Simulation summary

We ran DFT (PBEsol) on the asymmetric 22.6° grain boundary (13 -11 3)/(7 13 -9) (Σ13) in L12 Al3Sc (remark: not checked against measurements) and found that its grain boundary energy is 1.01 J m-2.
When Al(hfac)(CH3)2 adsorbed on Al-terminated θ-CuAl2(001) (hfac: hexafluoroacetylacetonate) is calculated with detailed balance with unit sticking on rev-vdW-DF2 (remark: this method missed its lab check on binding energies), the log10 of the desorption rate constant in s⁻¹ at 200 °C is -6.1, the log10 of the desorption rate constant in s⁻¹ at 300 °C is -1.5 and the log10 of the desorption rate constant in s⁻¹ at 400 °C is 1.7.